Simulation summary

In$_2$O$_3$ with an amorphous structure, In atom (bonded to 5 O; 3.63 Å from the defect) at an O vacancy holding two H (charge 0; as two H on metals; the missing O was bonded to 4 In; nearest metals In at 2.0 Å, In at 2.2 Å, In at 2.3 Å, In at 2.6 Å and In at 3.7 Å); LAK on r²SCAN geometries (remark: such values missed their lab check, which had only other elements; a learned potential made the glass); quadrupole coupling constant C_Q of ¹¹⁵In -139 MHz
AlH2(EtCp) adsorbed on Al/Ni-terminated NiAl(110); r²SCAN+rVV10//rev-vdW-DF2 (remark: the same calculation in rev-vdW-DF2 missed its lab check; some starts fell apart, so it may be short-lived); ΔE$_{ads}$ (negative for stable adsorption) -2.73 eV; E$_f$ [reference phases: Al(s), CH$_4$(g), H$_2$(g)] 5.99 eV
a free-standing (110) film of 6 cation layers cut from tetragonal (P42/nmc) ZrO2, indexed on a 3.6 × 3.6 × 5.2 Å cell, with 1 HF taken up on each face per 26 Å² cell; one-shot HSE06 on r²SCAN+rVV10 orbitals and geometries (remark: not checked against measurements); bulk energy of the parent phase with respect to monoclinic P21/c bulk 96.6 meV per cation
diamond cubic silicon (space group Fd$\bar{3}$m), N$_{Si}$–O$_{i}$ pair, in its lowest form at each charge; HSE06; defect level E(0/-1) − E$_v$, hydrostatic strain with ΔV/V₀ = -1.5% 0.923 eV; defect level E(0/-1) − E$_v$, hydrostatic strain with ΔV/V₀ = +1.5% 0.980 eV; ε(0/-1) − E$_{VBM}$ for the lowest-energy orientation under [110] uniaxial stress at -1% strain 0.852 eV; ε(0/-1) − E$_{VBM}$ for the lowest-energy orientation under [110] uniaxial stress at +1% strain 0.912 eV
the gas-phase oxidative addition Ru(tmm)(CO)2 + Si2H6 → Ru(SiH3)2(tmm)(CO)2, tmm: trimethylenemethane; transition-state theory with Eckart tunneling on ωB97M-V//ωB97X-D3(BJ) (remark: this method missed its lab check on rates; overstated, as the saddle lies below the reactants; may be far slower at low pressure); log₁₀ of the rate coefficient in cm³ molecule⁻¹ s⁻¹ at 100 °C in the high-pressure limit -12.0; log₁₀ of the rate coefficient in cm³ molecule⁻¹ s⁻¹ at 200 °C in the high-pressure limit -12.6; log₁₀ of the rate coefficient in cm³ molecule⁻¹ s⁻¹ at 300 °C in the high-pressure limit -13.0; log₁₀ of the rate coefficient in cm³ molecule⁻¹ s⁻¹ at 400 °C in the high-pressure limit -13.2
NH3 adsorbed on fluorinated α-Al2O3(1-102), with 8.2 terminal F and 8.2 bridging F per nm², coverage 0.82 per nm², intact; r²SCAN+rVV10 (remark: the surface is metastable, as it has a lower form; a bond of the surface opens); slab deformation energy 1.78 eV; molecular deformation energy on adsorption 0.01 eV; adsorbate-surface interaction energy E$_{int}$ at the adsorbed geometry -3.41 eV; adsorption energy contribution from nonlocal vdW correlation -0.14 eV; ΔZPE of adsorption 0.17 eV; ω$_{max}$ of the adsorbate (harmonic) 3512 cm⁻¹
V_O in amorphous In-Ga-O (In:Ga = 1:5 at. ratio), 180-atom sample no. 6, Fermi level at the conduction band minimum, against ½O2; DD-PBE0 (remark: a learned potential made the glass; not checked against measurements; corrected for the glass's own relaxation); defect formation energy at the lowest-energy site, q = +2 3.80 eV
reaction in which H$_2$O$_2$ oxidizes the Si-Si bond of the silicon model cluster SiH(SiH$_3$)(OH)-SiH$_3$ in water, 3 further explicit waters, etchant at 1 mol/L, one-step oxidation; LC-ωPBE-D3(BJ)/SMD//B3LYP-D4 (remark: this method missed its lab check; the change with temperature is unreliable; a lower path may exist); log10 of the per-bond transition state theory rate in s⁻¹ at 80 °C in 1 M etchant -7.5
Si(111):H, reaction H* + H* → H2(g) (recombinative desorption) at two neighbouring top atoms (Si-H and Ge-H), 1.15 nm² cell; RPBE//r²SCAN+rVV10 (remark: not checked against measurements); ΔE$_{rxn}$ (separated products) 1.80 eV; reaction energy to the adsorbed products, before desorption 1.82 eV; energy cost of desorbing the gaseous product from the surface -0.02 eV
polar orthorhombic (Pca21) Hf$_{0.5}$Zr$_{0.5}$O$_2$, clamped to the polar phase's (111) plane at +2% biaxial strain, in its own lowest orientation, one quasi-random Hf16Zr16O64 cell; r²SCAN+rVV10; effective coordination number (ECN) of Hf 6.7; average length of bonds to Hf 2.143 Å; effective coordination number (ECN) of Zr 6.6; average length of bonds to Zr 2.154 Å; effective coordination number (ECN) of O 3.4; average length of bonds to O 2.148 Å
dried amorphous SiO$_2$ surface exposing strained Si sites (free OH density 1.4 nm⁻²), MoO2Cl2 adsorbed on a full inhibitor layer of (dimethylamino)trimethylsilane (bound by SiMe3(NMe2) → SiC3H9* + C2H6N*; 0.7 per nm²), 1.45 nm² cell; transition-state theory on r²SCAN+rVV10 (remark: not checked against measurements; one patch of a glass that a learned potential made; the slab has a lower form; with estimated vibrations); activation energy of non-dissociative desorption at 400 °C (Arrhenius) 0.73 eV; log10 of the prefactor of molecular desorption in s⁻¹ at 400 °C 16.4; common logarithm of k$_{des}$ in s⁻¹ for the molecularly adsorbed species leaving intact at 250 °C 9.4; common logarithm of k$_{des}$ in s⁻¹ for the molecularly adsorbed species leaving intact at 400 °C 11.0; common logarithm of k$_{des}$ in s⁻¹ for the molecularly adsorbed species leaving intact at 550 °C 12.0
amorphous In-Ga-Zn oxide (In:Ga:Zn = 3:2:1), O atom (bonded to 3 In and 1 Ga at 1.85 to 2.32 Å), defect-free, quenched sample 2; HSE06 on r²SCAN geometries (remark: such values missed their lab check; a learned potential made the glass; the sign means little, as η is near 1); ¹⁷O quadrupole coupling C_Q (eQV_zz/h) -2.72 MHz
reaction Ti(N(CH3)2)(NH)* → Ti(N(CH3)2)* + NH* on N/Ti-terminated TiN(100); rev-vdW-DF2 (remark: the saddle has no imaginary mode on a rigid slab); stretched Ti-N bond length in the TS geometry (bond breaking) 3.31 Å; q$_{ads}$(TS), net Bader charge -0.48 e; zero-point energy contribution to the forward activation barrier -0.04 eV
amorphous In-Ga-Zn oxide (In:Ga:Zn = 3:1:2), O atom (bonded to 3 In and 1 Ga; 3.26 Å from the defect) at an O vacancy (charge +2; the missing O was bonded to 1 In, 1 Ga and 2 Zn; nearest metals Zn at 2.3 Å, In at 2.7 Å, Zn at 2.7 Å, Ga at 2.9 Å and Ga at 3.3 Å); r2SCAN (remark: such values missed their lab check; a learned potential made the glass); ¹⁷O quadrupole coupling C_Q (eQV_zz/h) 3.51 MHz; EFG asymmetry parameter η 0.61
the reaction MoH(CO)2* → MoH(CO)* + CO* on Mo(110); r²SCAN+rVV10//rev-vdW-DF2 (remark: the same calculation in rev-vdW-DF2 missed its lab check); reaction barrier measured from the adsorbed reactant 0.52 eV
one H atom captured in an O vacancy in a-InGaZnO_x (In:Ga:Zn = 2:1:1), Fermi level at the conduction band minimum, against ½O2 and ½H2; DD-PBE0 (remark: a learned potential made the glass; not checked against measurements); σ(E$_f$) over sites, q = +1 0.40 eV
Cl atom transfer from adsorbed Ti(CH$_3$)Cl$_2$ to the Si-terminated C54-TiSi$_2$(111) surface, leaving Ti(CH$_3$)Cl*; harmonic transition-state theory on optB88-vdW//rev-vdW-DF2 (remark: the same calculation in rev-vdW-DF2 missed its lab check on barriers); 300 °C reverse rate constant per site at unit coverages, log10(k/s⁻¹) 10.9
CH$_3$C(CH)NCCHN(a) → CH$_3$C(C)NCCHN(a) + H(a) on CoAl(110)-Al/Co; harmonic transition-state theory on rev-vdW-DF2 (remark: this method missed its lab check on barriers); log10 k$_f$(200 °C) in s⁻¹ 11.8; log10 k$_f$(300 °C) in s⁻¹ 12.3; log10 k$_f$(400 °C) in s⁻¹ 12.6; 300 °C reverse rate constant per site at unit coverages, log10(k/s⁻¹) 7.5
first saddle point along the Ge–Si bond-breaking path for Ge(OH)$_2$F-SiH$_3$ (SiGe cluster model) + F⁻ in water, 3 further explicit waters, etchant at 1 mol/L, associative path; at this point: Ge-F forms; ωB97M-V/SMD//B3LYP-D4; bond order (Wiberg) of the Ge–Si linkage to the departing fragment 0.90; q$_{IAO}$(central Ge) 1.37 e; partial charge on the leaving silicon from intrinsic atomic orbital analysis 0.42 e; Wiberg bond index of the forming Ge–F bond 0.16
the gas-phase reaction Hf(CH3O)(MeCp)2(CH3) + SiH(NH2)3 → HfH(CH3O)(MeCp)2 + Si(CH3)(NH2)3, second reactant: a molecular model of a hydride on nitride; surface modeled: silicon nitride; transition-state theory with Eckart tunneling on PW6B95-D3(BJ)//ωB97X-D3(BJ) (remark: not checked against measurements); log₁₀ of the rate coefficient in cm³ molecule⁻¹ s⁻¹ at 100 °C in the high-pressure limit -28.4; log₁₀ of the rate coefficient in cm³ molecule⁻¹ s⁻¹ at 200 °C in the high-pressure limit -26.0; log₁₀ of the rate coefficient in cm³ molecule⁻¹ s⁻¹ at 300 °C in the high-pressure limit -24.5; log₁₀ of the rate coefficient in cm³ molecule⁻¹ s⁻¹ at 400 °C in the high-pressure limit -23.4
the gas-phase dissociative electron attachment e⁻ + OsI4 → OsI3⁻ + I; B2GP-PLYP-D3(BJ)//ωB97X-D3(BJ) (remark: not checked against measurements); 0 K thermochemical threshold energy -0.36 eV
amorphous In-Ga oxide (In:Ga = 2:1), O atom (bonded to 2 In and 2 Ga; 3.68 Å from the defect) at an O vacancy holding two H (charge +2; as one H on metal and a hydroxyl; the missing O was bonded to 3 In and 1 Ga; nearest metals In at 2.1 Å, Ga at 2.1 Å, In at 2.4 Å, In at 2.6 Å and In at 3.3 Å); HSE06 on r²SCAN geometries (remark: such values missed their lab check; a learned potential made the glass); ¹⁷O quadrupole coupling C_Q (eQV_zz/h) 3.38 MHz
gas-phase dissociative ionization e⁻ + Zr(MeCp)2Me(OMe) → Zr(MeCp)Me(OMe) + MeCp⁺ + 2 e⁻; r²SCAN-D4//ωB97X-D3(BJ) (remark: not checked against measurements; a ground state's spin is unsure); 0 K thermochemical threshold energy 11.53 eV
Pca2_1 Hf$_{0.5}$Zr$_{0.5}$O$_2$ (011) slab in vacuum (8 cation layers), polar axis c, Hf and Zr in alternate planes, with 2 × (OH⁻ added on the positive face and H⁺ added on the negative face) per 37 Å² cell; one-shot HSE06 on r²SCAN+rVV10 orbitals and geometries (remark: this method missed its lab check; sensitive to the arrangement of H; the k-mesh can miss a band edge); bulk-referenced ionization potential of the positively polarized surface 6.86 eV; ionization energy from the bulk VBM at the negative polar surface 6.01 eV
gaseous WHCl2, name: dichlorohydridotungsten; ωB97M-V//ωB97X-D3(BJ); E(cation, optimized) − E(cation, neutral geometry) -0.31 eV; anion energy change on optimisation from the neutral molecule's geometry -0.37 eV
reaction Rh(EtCp)* → Rh(cyclo[C(CHCH3)CHCHCHCH])* + H* on Rh(111) precovered with 3.0 I per nm², 1.01 nm² cell; r²SCAN+rVV10//rev-vdW-DF2 (remark: the same calculation in rev-vdW-DF2 missed its lab check on clean surfaces' barriers; the slab's lower magnetic state isn't used); reaction barrier measured from the adsorbed reactant 0.84 eV; activation barrier for the back reaction starting from separately adsorbed products 1.13 eV; transition-state energy relative to that on the clean surface, both referenced to the gas phase 0.19 eV
monoclinic hafnia, Co$_{i}$ defect, net spin 1 μB at charge +2 and 2 μB at charge +1; HSE06 (remark: a lower electronic state was found; the host also self-traps holes; such values missed their lab check); photoluminescence linewidth at 0 K for recombination of a valence-band hole with the defect in charge state +1 0.60 eV
nitrogen-on-oxygen substitutional defect in amorphous indium-gallium-zinc oxide (In:Ga:Zn molar ratio of 4:2:3), at an O site originally bonded to Ga at 1.85 Å, Zn at 1.87 Å, In at 2.14 Å; r2SCAN (remark: a learned potential made the glass; not checked against measurements, and a related check on crystals missed; a single hole may be bound too weakly; one site in one model); defect correlation energy U_eff 0.38 eV
amorphous InGaZnO4 of low density (5.24 g/cm³), Zn atom (bonded to 4 O at 1.93 to 2.04 Å), defect-free, quenched sample 4; r²SCAN with semicore states (remark: such values missed their lab check; a learned potential made the glass); zinc-67 quadrupolar coupling C_Q 17.4 MHz
gaseous neopentane, C atom (bonded to 4 C), isolated molecule; RPBE ΔSCF on r²SCAN+rVV10 geometries; C 1s ionization potential (IP, relative to vacuum, aligned to one experimental line) 290.67 eV; C 1s core-level shift with respect to C bound to 4 H atoms in gaseous CH$_4$ -0.17 eV
a bilayer of MoSSe (Se-Mo-S from the bottom) on WSe2 sliding from AbA BaB to AbA CbC stacking, sites lettered from the bottom, anions in capitals, strained to a common lattice; r²SCAN+rVV10 (remark: not checked against measurements); unit cell length a 3.269 Å; biaxial strain Δa/a$_0$ of the WSe$_2$ sheet -1.04 %; biaxial strain of the MoSSe (Se-Mo-S from the bottom) layer 1.03 %; magnitude of the electrostatic potential step across a lone MoSSe layer on this lattice 0.732 V; change in the electrostatic potential rise from the vacuum below to the vacuum above 9.3 mV; switchable 2D polarization (half the absolute change in out-of-plane dipole moment per unit area) 0.041 pC/m
Nd-doped, O-deficient tetragonal ZrO$_2$ (P42/nmc) with Nd on 18.8% of cation sites and compensating vacancies on 4.69% of O sites, stress-free, one quasi-random Zr26Nd6O61 cell; r²SCAN+rVV10 (remark: not checked against measurements; the tetragonal cell is distorted, and is tetragonal only on average; nearer to cubic than to tetragonal); Hill-averaged bulk modulus 192 GPa; polycrystalline shear modulus in the Hill approximation 79 GPa